Simulation summary

According to r2SCAN meta-GGA, the (101) surface of Ta4IrCo (P4/mcc) (3.9 Å film) has a ⟨dNN⟩ of 2.419 Å, a vertical distance between the film's topmost and bottommost nuclei of 2.119 Å and a minimum distance between any two atoms of 2.289 Å.
At the DFT (PBEsol) level, the (100) surface of K2NaSbO4 (I-4) (12.2 Å film) shows a ⟨dNN⟩ of 2.125 Å, a vertical distance between the film's topmost and bottommost nuclei of 10.78 Å and a minimum distance between any two atoms of 1.873 Å.
At the HSE06 hybrid DFT level, a (110)-oriented surface of tetragonal zinc hafnium nitride (ZnHfN2) (No. 122) (8.3 Å thick film) shows a ⟨dNN⟩ of 2.002 Å, a vertical distance between the film's topmost and bottommost nuclei of 6.800 Å and a minimum distance between any two atoms of 1.926 Å.
At the r2SCAN meta-GGA level, a (100)-oriented surface of monoclinic tantalum vanadium carbide (Ta3V2C5) (No. 12) (17.7 Å thick film) shows a ⟨dNN⟩ of 2.067 Å, a vertical distance between the film's topmost and bottommost nuclei of 16.54 Å and a minimum distance between any two atoms of 1.908 Å.
According to r2SCAN+D3(BJ), a sheet of monoclinic SbNbSe4 (No. 12) (2-layer slab) has a ⟨dNN⟩ of 2.588 Å, a thickness excluding van der Waals radii of 9.370 Å and a mean spacing of neighbouring layers of 6.184 Å.
At the r2SCAN meta-GGA level, a (100)-oriented surface of tetragonal barium iron selenide (BaFe2Se4) (No. 87) (11.5 Å thick film) shows a ⟨dNN⟩ of 2.477 Å, a vertical distance between the film's topmost and bottommost nuclei of 11.71 Å and a minimum distance between any two atoms of 2.309 Å.
At the DFT (PBEsol) level, a (10-11) film of intermetallic RuRh (~9 Å slab cut parallel to {20-21} of the hexagonal parent structure, with Co occupying the outermost Rh sites) shows a ⟨dNN⟩ of 2.514 Å, a thickness excluding van der Waals radii of 8.273 Å and a distance from a substituted site to the nearest host atom in the film of 2.468 Å.
At the HSE06 hybrid DFT level, a (11-20)-oriented surface of hexagonal rubidium zinc phosphide (RbZnP) (No. 194) (4.1 Å thick film) shows a ⟨dNN⟩ of 2.596 Å, a vertical distance between the film's topmost and bottommost nuclei of 3.961 Å and a minimum distance between any two atoms of 2.217 Å.
According to r2SCAN meta-GGA, a (100)-oriented surface of monoclinic intermetallic RuRh2Pt6 (No. 12) (8.2 Å thick film) has a ⟨dNN⟩ of 2.639 Å, a vertical distance between the film's topmost and bottommost nuclei of 6.685 Å and a minimum distance between any two atoms of 2.571 Å.
At the r2SCAN meta-GGA level, a (110)-oriented surface of tetragonal intermetallic Pt3Ag5 (No. 123) (5.9 Å thick film) shows a ⟨dNN⟩ of 2.776 Å, a vertical distance between the film's topmost and bottommost nuclei of 4.134 Å and a minimum distance between any two atoms of 2.645 Å.
According to r2SCAN meta-GGA, a (110)-oriented surface of monoclinic intermetallic Sc2PdZn6 (No. 12) (9.5 Å thick film) has a ⟨dNN⟩ of 2.554 Å, a vertical distance between the film's topmost and bottommost nuclei of 7.704 Å and a minimum distance between any two atoms of 2.444 Å.
According to r2SCAN meta-GGA, a (10-10)-oriented surface of hexagonal intermetallic Ni2Sn (No. 194) (11.0 Å thick film) has a ⟨dNN⟩ of 2.486 Å, a vertical distance between the film's topmost and bottommost nuclei of 10.13 Å and a minimum distance between any two atoms of 2.385 Å.
According to r2SCAN meta-GGA, a (100)-oriented surface of orthorhombic intermetallic AuAl (No. 62) (6.2 Å thick film) has a ⟨dNN⟩ of 2.538 Å, a vertical distance between the film's topmost and bottommost nuclei of 4.904 Å and a minimum distance between any two atoms of 2.521 Å.
According to HSE06 hybrid DFT, a (010)-oriented surface of orthorhombic strontium zirconium oxide (Sr2ZrO4) (No. 55) (5.1 Å thick film) has a ⟨dNN⟩ of 2.152 Å, a vertical distance between the film's topmost and bottommost nuclei of 3.577 Å and a minimum distance between any two atoms of 2.056 Å.
According to r2SCAN meta-GGA, a (001)-oriented surface of orthorhombic intermetallic ScNiAl2 (No. 63) (13.3 Å thick film) has a ⟨dNN⟩ of 2.458 Å, a vertical distance between the film's topmost and bottommost nuclei of 12.45 Å and a minimum distance between any two atoms of 2.376 Å.
According to r2SCAN meta-GGA, the (001) surface of PdNi4S8 (F-43m) (14.2 Å film) has a ⟨dNN⟩ of 2.238 Å, a vertical distance between the film's topmost and bottommost nuclei of 12.00 Å and a minimum distance between any two atoms of 2.195 Å.